Simulation summary

- ordered PtSe0.25S0.75 (space group P-4m2), (103) surface: r²SCAN (remark: may be polar) specific surface energy 0.99 J m-2
- Ta3YC4 (space group Cmmm), (010) surface: r²SCAN specific surface energy 1.51 J m-2
- MgHgCd2S4 (space group I-42m), (101) surface: r2SCAN+rVV10 specific surface energy 0.72 J m-2
- BST50 (BaSrTi2O6) (space group P4/mmm), (001) surface: r2SCAN+rVV10 specific surface energy 1.33 J m-2
- Mn12Lu2P7 (space group P-6), (10-10) surface: r²SCAN specific surface energy 1.59 J m-2
- CuLa3GeSe7 (space group P63), (10-10) surface: r2SCAN+rVV10 specific surface energy 0.72 J m-2
- Gd2Ni2In (space group Cmmm), (061) surface: r²SCAN specific surface energy 1.22 J m-2
- Ir3Ti2Li (space group P-3m1), (10-13) surface: r²SCAN specific surface energy 2.74 J m-2
- Fe7Ti (space group Im-3m), (321) surface: r²SCAN specific surface energy 2.55 J m-2
- Au3Pd2Ba (space group P6/mmm), (11-21) surface: r²SCAN specific surface energy 1.01 J m-2
- Sn2LiSe3 (space group Immm), (010) surface: r2SCAN+rVV10 specific surface energy 0.41 J m-2
- Bi3ZnPd12 (space group P4/mmm), (113) surface: r²SCAN specific surface energy 1.15 J m-2
- Al10Fe2Ce (space group Cmcm), (021) surface: r²SCAN specific surface energy 1.41 J m-2
- Zr2Te (space group Pnma), (100) surface: r²SCAN specific surface energy 0.97 J m-2
- Sc2GeO2 (space group I4/mmm), (103) surface: r²SCAN (remark: perhaps lowered by a distortion) specific surface energy 0.63 J m-2
- Ti3O5 (space group C2/m), (102) surface: r²SCAN specific surface energy 0.93 J m-2
- ordered Sn0.5Ge0.5S2 (space group I-4), (100) surface: r²SCAN specific surface energy 0.43 J m-2
- Nb5SiB2 (space group I4/mcm), (105) surface: r²SCAN specific surface energy 2.95 J m-2
- Nb4In3CuBi8O28 (space group P1), (10-1) surface: r²SCAN (remark: may be polar) specific surface energy 0.85 J m-2
- D019 Ir3Mo, (0001) surface: r²SCAN specific surface energy 2.73 J m-2
- Sc3YO6 (space group P21/m), (10-3) surface: r2SCAN+rVV10 specific surface energy 1.67 J m-2
- Cu5Si (space group P-62m), (11-20) surface: r2SCAN+rVV10 specific surface energy 1.62 J m-2
- cubic pyrochlore scandium pyrogermanate, (111) surface: r²SCAN (remark: may be polar) specific surface energy 1.94 J m-2
- TaTiN3 (space group P21/c), (001) surface: r²SCAN specific surface energy 1.02 J m-2
- Co3Fe2Mn (space group P4/mmm), (101) surface: r²SCAN specific surface energy 2.78 J m-2
- double perovskite Ba2MnWO6 (space group Fm-3m), (331) surface: r2SCAN+U (remark: may be polar) specific surface energy 1.14 J m-2
- Ga2Mn2Si (space group P-3m1), (10-10) surface: r²SCAN specific surface energy 1.35 J m-2
- CoMoP2 (space group P63/mmc), (10-13) surface, NSP calculation: r²SCAN specific surface energy 1.85 J m-2
- Ga2Ag2TeSe3 (space group C2), (110) surface: r²SCAN specific surface energy 0.34 J m-2
- AuNiHf (space group Pnma), (112) surface, NSP calculation: r²SCAN specific surface energy 1.77 J m-2
- Bi4Au2Ba (space group P42/mnm), (100) surface: r2SCAN+rVV10 specific surface energy 0.52 J m-2
- Ga(IO3)3 (space group P63), (10-10) surface: r2SCAN+rVV10 specific surface energy 0.57 J m-2